Computed values

tetragonal CuGaSnSe4 (copper gallium tin selenide) (I-4, #82), ε_biax = +1% in the (001) plane; hybrid DFT (HSE06); lattice parameter a 5.712 Å; c lattice constant 11.02 Å; ρ_calc 5.246 g/cm3; mean nearest-neighbour distance 2.453 Å; shortest Cu nearest-neighbour distance 2.466 Å; maximum first-shell Cu–neighbour separation r_max 2.466 Å [experimental value: unstrained CuGaSnSe4 (tetragonal): density = 5.42 g/cm³ (calculated from X-ray cell)]